DFT results

AlAuGa in F-43m by r²SCAN+D3(BJ) (remark: doubtful: it includes the strain energy of another functional's geometry) → energy of mixing from AuGa2 and AuAl2 in the Fm-3m structure -0.132 meV/atom